First-principles data

| Formula | System | Method | Remark | a_iso(²⁷Al) [MHz] | b(²⁷Al) = (A_∥ − A_iso)/2 [MHz] |
|---|---|---|---|---|---|
| sapphire (Al2O3) | C_Al-V_O associate, charge 0, spin 1/2, about C1 symmetry, nucleus: Al with 6 O at 1.82 to 2.01 Å, 2.9 Å from the atom with the most spin | DD-PBE0 on HSE06 geometries | this charge is never the stable one; the isotropic part lacks core polarization | 14.4 | 1.62 |
| wurtzite AlN | V_N-H_i associate, charge +1, spin 1/2, about C1 symmetry, nucleus: Al with 1 H at 1.79 Å and 3 N at 1.84 to 1.85 Å, 3.43 Å from the atom with the most spin | PBEsol on HSE06 geometries | this charge is never the stable one; the isotropic part lacks core polarization | 34.3 | 4.26 |